Task: estimate the DFT-r2SCAN result for ZrGe2O6 in C2/c.
Answer: polaronic electron mass 1.6 m0

Task: estimate the DFT-r2SCAN result for Ca3GeO in Pnma.
Answer: polaronic electron mass 0.16 m0 and hole polaron effective mass 0.17 m0

Task: estimate the DFT-r2SCAN result for KNb₃O₈ (potassium triniobate) in Cmcm.
Answer: polaronic electron mass 3.6 m0

Task: estimate the r²SCAN+rVV10 and r²SCAN result for orthorhombic antiperovskite Sr₃SiO.
Answer: polaronic electron mass 0.21 m0 and hole polaron effective mass 0.28 m0

Task: estimate the DFT-r2SCAN result for Sr₂TiO₄ (distrontium titanate) in P2₁/c.
Answer: polaronic electron mass 3.3 m0